Task: estimate the HSE06 result for Au substituting for Ge in chalcopyrite CdGeAs2 [I-42d] (1 in 8).
Answer: theoretical energy gap between occupied and unoccupied states 0.000 eV

Task: estimate the r2SCAN result for a neutral missing nitrogen atom (site 4 of 4) in HfZr₆N₇ [C2/m] (28-atom cell, μ_i = μ_i(pure element)).
Answer: defect formation enthalpy ΔH_f 3.5 eV

Q: What does AM05 give for Ni₈Cu [I4/mmm]?
A: The net magnetic moment μ is 0.5 μ_B/atom.

Task: estimate the HISS+SOC result for hafnium on the ruthenium site in Ru₂B₃ [P6₃/mmc] (sublattice concentration 1/16).
Answer: DOS within ~0.4 eV of E_F 0.142 states/eV per atom

Q: What does PBEsol give for LaCrAs₂(112̄0) [R3̄m] (4.0 Å slab)?
A: The net magnetic moment μ is 0.7 μ_B/atom.

Task: estimate the HSE06 result for a neutral missing silicon atom (site 1 of 3) in Nb₂WSi₃C₆ [P3m1] (48-atom host supercell).
Answer: DOS within ~0.4 eV of E_F 0.236 states/eV per atom

Q: What does HSE06 give for a neutral missing oxygen atom in YSiO [R3̄m] (24-atom host supercell)?
A: The theoretical largest gap near E_F is 0.658 eV and the theoretical energy gap between occupied and unoccupied states is 0.597 eV.

Task: estimate the HSE06 result for Au₃Cu₇ [C2/m] (remark: doubtful: it includes the strain energy of another functional's geometry).
Answer: ΔH_f -0.1 eV/atom